Calculations on AgC₂Se₂O₆F₆ (No. 2) with rVV10 yield a volume of 15.2 Å³ per atom.
With PBEsol, we obtain for Ti2NbIr9 (P-3m1) a volume of 14.3 Å³ per atom.
Calculations on Sn₂AsSe (No. 166) with r²SCAN yield a volume of 25.2 Å³ per atom.
With LDA, we obtain for HgMg₂SSe₂ (No. 156) a volume of 25.0 Å³ per atom.